Simulation summary

| Compound | Symmetry | Functional | Result |
|---|---|---|---|
| CuSbAs2 | I-42d | r²SCAN+rVV10 | electrons per atom (filled shells, Cu 3d) 9.7; band centre from the Fermi level (filled shells, Cu 3d) -3.31 eV; electrons per atom (filled shells, Sb 5s) 1.6; band centre from the Fermi level (filled shells, Sb 5s) -10.63 eV; electrons per atom (filled shells, Sb 5p) 2.9; electrons per atom (filled shells, As 4s) 1.7 |
| tetragonal NpPd2Si2 | I4/mmm | DFT-r2SCAN | unscreened plasma energy of free electrons 4.08 eV; lowest plasmon 15.53 eV; plasmonic quality −ε1/ε2 at 633 nm 0.26; sunlight absorbed by an opaque piece 43 %; daylight through a 10 nm film 36 %; mean interband ε2 from 800 to 2500 nm 32 |
| rhombohedral CmBN2 | R-3c | DFT-r2SCAN | electrons per atom (filled shells, N 2p) 4.1; band centre from the valence band top (filled shells, N 2p) -2.81 eV |
| tetragonal CaMg14ZnO16 | P4/mmm | DFT-r2SCAN | bulk modulus 162 GPa |
| orthorhombic La3Pd4Zn4 | Immm | DFT-r2SCAN | electrons per atom (filled shells, Zn 3d) 10; band centre from the Fermi level (filled shells, Zn 3d) -7.33 eV |
| Cs4NpF10 | I4/m | r²SCAN+U | electrons per atom (filled shells, Cs 5p) 5.9; band centre from the valence band top (filled shells, Cs 5p) -5.39 eV; electrons per atom (filled shells, Np 6d) 1.3; band centre from the valence band top (filled shells, Np 6d) -4.70 eV; electrons per atom (filled shells, Np 5f) 3.2; band centre from the valence band top (filled shells, Np 5f) -3.11 eV |
| C6H5NO7PbS | P-1 | r²SCAN+rVV10 | nearest neighbours (Pb–O) 2.44 Å |
| orthorhombic TlTaSe3 | Pnma | r²SCAN+rVV10 | hole mass (along a) 0.93 m_e; hole mass (along b) 1.6 m_e; hole mass (along c) 3.6 m_e |